Computed values

Calculations on gaseous InMeF (name: fluoro(methyl)indium) with r2SCAN-D4//ωB97X-D3(BJ) (remark: not checked against measurements) yield an ionisation energy (vertical) of 8.24 eV, an adiabatic ionization potential of 7.26 eV, a vertical electron affinity EA_v of 1.45 eV, an adiabatic electron affinity (EA_a) of 1.78 eV and a VDE of the anion of 1.92 eV.
With DFT-HSE06, we obtain for a sulfur-on-oxygen substitution (SO) in indium gallium zinc oxide (space group P2/m) (Ga and Zn ordered in rows, charge +1, spin 1/2, on the O site with 2 Ga and 2 Zn at a mean 2.03 Å, about Cs symmetry, nucleus: In with 6 O at 2.12 to 2.26 Å, 3.38 Å from the atom with the most spin) (remark: this charge is never the stable one; the isotropic part lacks core polarization) a ¹¹⁵In HFC tensor principal value closest to zero of -23.9 MHz, a principal ¹¹⁵In hyperfine coupling constant of intermediate magnitude of -24.2 MHz and a largest-magnitude principal value of the ¹¹⁵In hyperfine tensor of -25.8 MHz.
Calculations on the aqueous cleavage of the In-O bond of In(OH)2(H2O)-OSn(OH)3 (a cluster model of an oxide of In, Ga, Zn or Sn, such as IGZO or ITO) by oxalic acid (with 3 extra explicit water molecules and 1 M etchant, route where the new group first attaches to the metal) with LC-ωPBE-D3(BJ)/SMD//B3LYP-D4 (remark: this method missed its lab check; the change with temperature is unreliable; the metal has fewer neighbors than in many solids, so may react far more easily than its film; the metal may hold too few waters; ωB97M-V's barriers on metals are below measured ones; forms with a further bridge, which can be much lower, were left out) yield a base-10 logarithm of the per-bond Eyring rate in s⁻¹ at 80 °C and an etchant concentration of 1 mol L⁻¹ of 5.4.
Calculations on an adlayer of NiCp on Ni(111) (simulation cell of 1.32 nm² in the surface plane) with rev-vdW-DF2 yield a work function of the adsorbate-covered surface at 3.8 per nm² of 4.22 eV, an average net Bader charge on each adsorbate at 3.8 nm^-2 of -0.04 e, a work function of the adsorbate-covered surface at 4.5 per nm² of 3.94 eV, an average net Bader charge on each adsorbate at 4.5 nm^-2 of -0.13 e, a work function of the adsorbate-covered surface at 5.3 per nm² of 4.38 eV and an average net Bader charge on each adsorbate at 5.3 nm^-2 of -0.08 e.
Calculations on AlAgLi2 (space group F-43m) (r²SCAN geometry) with HSE06 + Boltzmann transport with a constant relaxation time (remark: the same calculation in r2SCAN missed its lab check on Hall coefficients for a constant mean free path) yield an ordinary RH (295 K, B → 0) of 0.700 ×10⁻¹⁰ m³/C.
Calculations on SnO2 (P42/mnm) with a substitutional niobium concentration of 1.7×10²¹ cm⁻³ (6.25% of the tin positions) (periodically doped with neutral impurities, r2SCAN cell parameters from before doping, excluding SOC) with HSE06 on r2SCAN geometries (remark: not checked against measurements) yield a conduction electron group velocity as a fraction of the undoped band's at the filling level for one electron per dopant atom, corrected for folding by the dopant superlattice of 0.98, an unfolded conduction band (CB) weight at the Fermi level for an electron density equal to the dopant density of 93 %, a proportion of conduction-band wavefunction weight on Nb sites at EF assuming one electron per dopant of 0.9 % and a contribution of the replaced host atom to the conduction band before doping, at the Fermi level for one electron per dopant of 3.3 %.
Calculations on the gas-phase reaction Al(CH3CH(CH3)O)(CH3)2 + cyclo[OSiH2OSiH2OSiH2OSiH2] → Al(OSiH2OSiH2OSiH2OSiH2CH3)(CH3CH(CH3)O)(CH3) (second reactant: a molecular model of a siloxane ring of four Si; surface modeled: silica) with ωB97X-D3(BJ) (remark: the new group bends back onto the metal, which a surface may not allow) yield an Al···C separation in the product after cleavage of this bond of 4.18 Å, a residual Al···C Mayer bond order in the product after cleavage of that bond of 0.00, a d(Al–O) of the new bond in the product of 1.73 Å, a MBO(Al–O) for the new bond in the product of 1.03, a d(Si–C) of the new bond in the product of 1.85 Å and a MBO(Si–C) for the new bond in the product of 1.16.
With rev-vdW-DF2//r2SCAN+rVV10, we obtain for an inhibitor layer of butyltrihydroxysilane (bound by Si(nBu)(OH)3 + OH* → SiC4H11O3* + H2O) on a-Al2O3 with a surface OH coverage of 7.2 per nm² (lateral cell area: 1.11 nm²) (remark: r2SCAN+rVV10 missed its lab check on layers' densities and losses; one patch of a glass that a learned potential made; sensitive to the site; the slab has a lower form) a saturated surface coverage, with filling stopped when sites run out or the energy gain per further molecule is more than 1.2 eV below that of the first of 3.6 molecules per nm².